With GGA-PBEsol, we obtain for Cu at the W position (Cu$_{\mathrm{W}}$) in orthorhombic WP$_2$ (1 out of 12) a density of electronic states g(E) within roughly 0.4 eV on either side of the Fermi level of 0.210 states/eV per atom. Calculations on the (001) surface of orthorhombic Pd$_8$InGa$_2$ (space group Immm) (slab thickness = 6.1 Å) with HSE yield a theoretical energy gap of 0.00 eV. Calculations on neutral interstitial O (O$_{\mathrm{i}}$) in orthorhombic GeAl$_2$O$_4$ (space group Ama2) (vs. pure elements, 42 atoms/cell) with MACE-MPA-0 (machine-learned potential) yield a ΔE$_f$ of -1.27 eV. Calculations on the (100) surface of tetragonal FeIr$_2$Rh (space group I$\bar{4}$m2) (slab thickness = 7.5 Å) with BEEF-vdW yield a density of electronic states g(E) within roughly 0.2 eV on either side of the Fermi level of 1.209 states/eV per atom, a spin polarization ratio near the Fermi energy of 0.03 % and a highest spin moment of any atom of 3.046 Bohr magnetons. Calculations on the (100) surface of LaZnPO (space group P4/nmm) (8.0 Å film) with BEEF-vdW (remark: doubtful: it includes the strain energy of another functional's geometry) yield a surface energy σ of 0.90 J/m^2. With HSE, we obtain for Al substituting for Ge (site 1 of 6) in SnGe11 (space group P-4m2) (1 in 44) a theoretical largest energy gap near the Fermi level of 0.261 eV and a theoretical E$_{LUMO}$ − E$_{HOMO}$ of 0.000 eV. Calculations on the (110) surface of tetragonal CoPd$_4$Al$_5$ (space group P4/mmm) (slab thickness = 6.3 Å) with GGA-PBEsol yield a work function of 4.87 eV. With GGA-PBEsol, we obtain for the (100) surface of HfPtNiZn (space group I-4m2) (7.9 Å film) a surface energy σ of 2.03 J/m^2. Calculations on Rh2ZnSn4 (space group R-3m) with r²SCAN yield a volume of 20.8 A^3/atom. With GGA-PBEsol, we obtain for the (111) surface of L12 Cu$_3$Zn (slab thickness = 8.4 Å) a surface energy σ of 1.46 J/m^2. Calculations on orthorhombic CaMgIn (space group Pnma) with r²SCAN yield a lattice constant a of 7.778 Å, a b-axis length of 4.851 Å and a lattice parameter c of 8.753 Å. Calculations on Hf4TiS10 (space group P-3m1) with LC-ωPBE yield a theoretical largest energy gap near the Fermi level of 5.739 eV and a theoretical E$_{LUMO}$ − E$_{HOMO}$ of 5.739 eV.